compound  space group  case  theory  remark  defect formation energy [eV]
ZnGa₅O₈  I4̄m2  neutral V_Ga (4-fold site), 28 atoms per supercell, pure elements as reference  DFT (LDA)  doubtful: it includes the strain energy of another functional's geometry  2.2
ordered Ge₀.₂Si₀.₈C  C2  neutral C_Si (3-fold site), 40 atoms per supercell, pure elements as reference  PET-OMAD-S (machine-learned potential)  -  2.4
UOTe  P4/nmm  neutral O vacancy, 24-atom cell, from the pure elements  DFT-r2SCAN  doubtful: it includes the strain energy of another functional's geometry  5.3
ZrPd₁₄Au  P4/mmm  neutral Zr_Pd (site 5 of 5), 32 atoms per supercell, pure elements as reference  r²SCAN+rVV10  -  -3.0